DFT results

We ran PET-MAD-S 1.6 (machine-learned potential) on Sn2AsTe in R3m, no. 160 and found that its E_f is -0.1 eV per atom.